{"compound": "Zn₂GaAl₃O₈", "space_group": "R3̄m, No. 166", "method": "DFT (PBE)", "remark": "doubtful", "hole mass (harmonic mean over directions) [m_e]": 0.848}
{"compound": "β-Si₃N₄ (0001) surface", "space_group": "P6₃/m, No. 176", "system": "5.9 Å thin film", "method": "SevenNet-l3i5+D3(BJ) (machine-learned potential)", "surface energy [J/m²]": 3.00, "measured": "Si3N4 (phase not stated): mean surface energy = 1.8 J/m² (clean powder surface)"}
{"compound": "ZrTiSi₄ (110) surface", "space_group": "F222, No. 22", "system": "8.5 Å thin film", "method": "DFT (LDA)", "remark": "doubtful: it includes the strain energy of another functional's geometry", "surface energy [J/m²]": 2.35}
{"compound": "chalcopyrite ZnGeAs2", "space_group": "I-42d", "system": "Al substituting for Zn, 1 in 8", "method": "DFT (r2SCAN)", "substitution energy [eV]": 0.39}